Q: What does r2SCAN+rVV10 shifted to the HSE06 gap give for C6H16BrN [P2_1]?
A: The index of refraction at 589 nm for light polarized 44° from the c-axis is 1.61, the index of refraction at 18° to the a-axis for a wavelength of 589 nm is 1.62 and the index of refraction along b at a wavelength of 589 nm is 1.62.